Simulation summary

Compound; Space group; System; Method; Result
Ag2Ni2CoRh; P1; -; HSE06; computed VBM–CBM gap 0.0 eV
Ca2BaP2(10-11) slab; P-3m1; 14.5 Å film; LDA; computed minimum vertical band gap 1.401 eV